crystal & symmetry & functional & electron DOS mass m$_{de}$ [mₑ] & conduction-band effective DOS at room temperature [cm^-3] & energy of the next conduction band above the lowest one [eV] & effective hole mass [mₑ] & density-of-states mass m$_{d}$* for holes [mₑ] & N$_{v}$ at room temperature [cm^-3] \\
\hline
Y$_{2}$PmK$_{3}$S$_{6}$ & C2/m, no. 12 & r2SCAN+rVV10 & 1.4 & 4.2e+19 & 0.45 & 0.93 & 1.7 & 5.5e+19 \\